Computed values

Task: estimate the r²SCAN+rVV10 result for Au1 Sr1 Te3 Y1 (P21/m, No. 11).
Answer: elastic constant (C11) 46.5 GPa, elastic constant (C12) 23.0 GPa, elastic constant (C13) 37.9 GPa, elastic constant (C22) 87.0 GPa, elastic constant (C23) 29.4 GPa and elastic constant (C33) 52.5 GPa

Q: What does r2SCAN give for C1 Rh1 Ru2 Y1 (P4/mmm, No. 123)?
A: The elastic constant (C11) is 428 GPa, the elastic constant (C12) is 129 GPa, the elastic constant (C13) is 130 GPa, the elastic constant (C33) is 399 GPa, the elastic constant (C44) is 110 GPa and the elastic constant (C66) is 118 GPa.

Q: What does r2SCAN give for Co6 Ga1 V1 (P4/mmm, No. 123)?
A: The elastic constant (C11) is 213 GPa, the elastic constant (C12) is 130 GPa, the elastic constant (C13) is 116 GPa, the elastic constant (C33) is 171 GPa, the elastic constant (C44) is 137 GPa and the elastic constant (C66) is 146 GPa.

Q: What does r2SCAN give for In1 Se2 V1 (P-6m2, No. 187)?
A: The elastic constant (C11) is 94.1 GPa, the elastic constant (C12) is 25.3 GPa, the elastic constant (C13) is 8.8 GPa, the elastic constant (C33) is 103 GPa and the elastic constant (C44) is 8.8 GPa.

Task: estimate the r²SCAN+rVV10 result for Bi3 In1 Se8 Sn2 (C2/m, No. 12).
Answer: elastic constant (C11) 52.8 GPa, elastic constant (C12) 32.6 GPa, elastic constant (C13) 21.4 GPa, elastic constant (C22) 86.6 GPa, elastic constant (C23) 23.3 GPa and elastic constant (C33) 47.9 GPa

Q: What does r2SCAN give for Ba2 Mo1 O5 (P1, No. 1)?
A: The elastic constant (C24) is 0.0 GPa, the elastic constant (C25) is 0.5 GPa, the elastic constant (C26) is 0.2 GPa, the elastic constant (C34) is 0.1 GPa, the elastic constant (C35) is -0.2 GPa and the elastic constant (C36) is -2.7 GPa.

Q: What does r2SCAN give for PrTaO4 (praseodymium orthotantalate) (P21/c, No. 14)?
A: The elastic constant (C46) is -4.1 GPa.

Q: What does r²SCAN+U give for CuNiPt2O6 (Cmmm) (remark: elastically unstable)?
A: The elastic constant (C11) is 353 GPa, the elastic constant (C12) is 155 GPa, the elastic constant (C13) is 122 GPa, the elastic constant (C22) is 414 GPa, the elastic constant (C23) is 179 GPa and the elastic constant (C33) is 386 GPa.

Task: estimate the r²SCAN+rVV10 result for C12H8BrFO (Cc, No. 9).
Answer: elastic constant (C46) 0.5 GPa

Task: estimate the r2SCAN result for ordered ZrGe0.75Si0.25 (Pm, No. 6).
Answer: elastic constant (C11) 278 GPa, elastic constant (C12) 74.8 GPa, elastic constant (C13) 73.5 GPa, elastic constant (C22) 220 GPa, elastic constant (C23) 107 GPa and elastic constant (C33) 220 GPa

Task: estimate the r2SCAN result for Au3 Zn1 (I4/mmm, No. 139).
Answer: elastic constant (C11) 167 GPa, elastic constant (C12) 134 GPa, elastic constant (C13) 134 GPa, elastic constant (C33) 180 GPa, elastic constant (C44) 44.1 GPa and elastic constant (C66) 30.8 GPa

Task: estimate the r²SCAN+U result for Fe3Cr2Si3O12 (Cc).
Answer: elastic constant (C11) 292 GPa, elastic constant (C12) 108 GPa, elastic constant (C13) 107 GPa, elastic constant (C22) 270 GPa, elastic constant (C23) 132 GPa and elastic constant (C33) 268 GPa